Computed values

Task: estimate the RPBE result for the (010) surface plane of Ti2AuN (space group Cmcm) (slab: large).
Answer: DFT (RPBE) adsorption energy for H* -0.49 eV